Computed values

According to GGA-PBEsol, interstitial Ni (Niᵢ) in zinc-blende boron phosphide in F4̄3m (charge-neutral) has a Ni-B bond length (4 nearest B atoms) of 2.04 Å, a longitudinal force constant Φ_L(Ni–B) for the 4 B atoms nearest to Ni of 6.7 eV/Å², a Ni-P bond length (6 nearest P atoms) of 2.32 Å and a longitudinal force constant Φ_L(Ni–P) for the 6 P atoms nearest to Ni of 3.0 eV/Å².